DFT results

At the r2SCAN+rVV10 level, EtSH adsorbed on fluorinated α-Al2O3(1-102), with 8.2 terminal F and 8.2 bridging F per nm² (coverage 0.82 per nm², intact) (remark: the surface is metastable, as it has a lower form; a bond of the surface opens) shows a shortest S-Al bond length between adsorbate and surface of 2.43 Å, a S-H(ads)···F hydrogen bond length (shortest, H···F) of 2.14 Å and a largest change in sulfur-carbon bond length on adsorption of 0.031 Å.